r²SCAN run on zircon (ZrSiO4), Si-site Bi finished: distance from the Bi atom to its nearest neighbour, O (charge +1) = 1.94 Å, displacement of the Bi atom from the lattice site (charge +1) = 0.30 Å, distance from the Bi atom to its nearest neighbour, O (charge 0) = 2.04 Å, displacement of the Bi atom from the lattice site (charge 0) = 0.55 Å, distance from the Bi atom to its nearest neighbour, O (charge -1) = 2.11 Å, displacement of the Bi atom from the lattice site (charge -1) = 0.65 Å